Simulation summary

We ran DFT-PBEsol on Co substituting for Si at the asymmetric 61.9° grain boundary (1 -5 5)/(-7 -1 1) (Σ17) in fluorite CoSi2 (most favorable arrangement found at an antisite density of 7.93 nm⁻²) (remark: not checked against measurements; a lower structure may exist) and found that its ⟨E_seg⟩ per antisite atom (bulk CoSi2 substitutional reference, negative if bound) is -1.60 eV.